Simulation summary

At the vdW-DF-cx level, K substituting for Ca in CaAgAsO4 (I-4) (1 in 4) shows a calculated maximum gap around the Fermi energy of 1.683 eV and a calculated HOMO-LUMO gap of 0.089 eV.

In experiments on undoped BP (zinc blende, F-43m), the band gap is 2.0 eV. At the DFT-PBEsol level, bromine replacing phosphorus in c-BP (1/27 substitution) (remark: doubtful) shows a calculated maximum gap around the Fermi energy of 0.465 eV.

According to DFT-PBEsol, aluminum replacing germanium (site 1 of 2) in ordered Ge0.1875Si0.8125 (P1) (1/6 substitution) has a calculated maximum gap around the Fermi energy of 0.320 eV and a calculated HOMO-LUMO gap of 0.000 eV.

According to DFT-HSE06, CdCN2 (R-3m) has a calculated maximum gap around the Fermi energy of 3.629 eV and a calculated HOMO-LUMO gap of 3.629 eV.